According to PBEsol on HSE06 geometries, a pair made of Ca replacing Ga and interstitial Li in beta-Ga₂O₃ (C2/m) (charge +1, spin 1/2, on the Ga site with 6 O at a mean 2.00 Å, about C1 symmetry, nucleus: Ca with 6 O at 2.14 to 2.31 Å, part of the defect, 2.31 Å from the atom with the most spin) has a ⁴³Ca quadrupolar coupling constant C_Q of -3.38 MHz and an atomic spin population (Voronoi partitioning) of -0.003 electrons. According to r²SCAN on HSE06 geometries, Be on Ga's site next to Ca on Ga's site in wurtzite GaN (P63mc) (charge -1, spin 1/2, about C1 symmetry, nucleus: Ca with 4 N at 2.20 to 2.25 Å, part of the defect, 2.25 Å from the atom with the most spin) has a ⁴³Ca quadrupolar coupling constant C_Q of -2.16 MHz and an atomic spin population (Voronoi partitioning) of 0.045 electrons.